1. monoclinic (P21/c) ZrO2 with Y on 3.12% of the cation sites and Cl on 1.56% of the anion sites, stress-free, one quasi-random Zr31YO63Cl cell: r2SCAN+rVV10 effective coordination of Y atoms 6.1, average bond length of Y 2.258 Å, effective coordination of Zr atoms 6.7, average bond length of Zr 2.146 Å, effective coordination of O atoms 3.4, average bond length of O 2.148 Å
2. Hf₀.₅Zr₀.₅O₂ (polar orthorhombic, No. 29) doped with Y and Mo on 12.5% and 6.25% of the cation sites respectively, zero external stress, random alloy modelled by one Hf₁₃Zr₁₃Y₄Mo₂O₆₄ SQS: r2SCAN+rVV10 effective coordination of Y atoms 6.7, average bond length of Y 2.264 Å, effective coordination of Hf atoms 6.6, average bond length of Hf 2.130 Å, effective coordination of Zr atoms 6.5, average bond length of Zr 2.141 Å